Simulation summary

α-cristobalite SiO2(101) with 4.9 single silanols per nm², reaction O-SiH(NMe2)(OH)* + H2O → O-SiH(OH)2* + HNMe2 (co-reactant's ligand exchange; following O-H* + SiH(NMe2)3 → O-SiH(NMe2)2* + HNMe2 and then O-SiH(NMe2)2* + H2O → O-SiH(NMe2)(OH)* + HNMe2; the grafted Si is bonded to one O of the surface), 1.63 nm² cell by transition-state theory on HSE06-D3(BJ)//r²SCAN+rVV10 with a ωB97M-V cluster correction (remark: r2SCAN+rVV10 missed its lab check on barriers; a higher saddle may lie on the way) → base-10 log of the elementary-step rate constant, in s⁻¹, from the adsorbed initial state at 300 °C 4.4, base-10 log of the elementary-step rate constant, in s⁻¹, from the adsorbed initial state at 400 °C 5.6
amorphous Si3N4 with 4.3 NH2 and 4.3 NH per nm², etch step (*N)2SiF2 + HF(g) + NH3(g) → (*N)SiF3 + *NH + NH3(g) (HF breaking the Si-N back bond, with NH3 as the proton's relay; once the site has reacted with 1 HF), at the Si that starts bonded to F at 1.59, F at 1.61, N at 1.73 and N at 1.75 Å, whose 1.75 Å bond breaks, 1.16 nm² cell by transition-state theory on rev-vdW-DF2//r²SCAN+rVV10 (remark: r2SCAN+rVV10 missed its lab check on barriers; a lower path may exist; a proton is already shared or passed in the adsorbed state; its edge-sharing tetrahedra may be unusually reactive; one patch of a glass that a learned potential made; one site of one small amorphous model; the surface is metastable, as it has a lower form) → log base 10 of the per-second reaction rate constant of the adsorbed species at 250 °C -1.5, log base 10 of the per-second reaction rate constant of the adsorbed species at 600 °C 3.8